First-principles data

Calculations on the point defect Ag_Ni (site 2 of 4) in Ni₇Pd₃ in P6̄m2 (4.76% Ag doping) with PBEsol yield a N(E) within ~0.4 eV of E_F of 1.615 states/eV per atom, a spin polarisation near the Fermi level of -58.13 %, a M_tot per cell of 15.12 μ_B and a highest spin moment of any atom of 0.799 μ_B.